Simulation summary

When Ag2BiPO6 (space group #146) (+2.4% strain along [0001], no Poisson relaxation) is calculated with LDA (remark: doubtful), the N(E) within ~0.2 eV of EF is 0.188 states/eV per atom.